Simulation summary

Task: estimate the r²SCAN result for the recoil ejection of N from the surface of N/Mo(100) at a coverage of 7.6 atoms/nm² (N recoil perpendicular to and away from the surface, site 0.03 Å below the outermost atom, 4 N–Mo surface bonds, cell area 0.79 nm², 0 K).
Answer: mean N-Mo bond length between it and the substrate before the kick 2.12 angstrom, q<sub>Bader</sub> of the kicked N (before the kick) -1.29 e and mean Bader charge on the bonded Mo neighbors before the kick 0.64 e